Calculated properties

interstitial oxygen near the interfaces of SiO$_2$ on the polar basal faces of 4H-SiC, C-face (000-1) 4H-SiC/a-SiO$_2$ interface 2, 0.6 Å on the SiO$_2$ side, bonded to 2 Si in the 0 state and to 2 Si in the -2 state by r2SCAN (remark: one site in one model; shallow levels aren't counted; includes a wider rearrangement of the stack; its rebonding leaves an atom further out short of a bond; the defect moves or rebonds away from this site) => favoured charge state with the Fermi energy at the 4H-SiC VBM 0.00 e, most stable charge state when E$_F$ lies at the CBM of 4H-SiC -2 e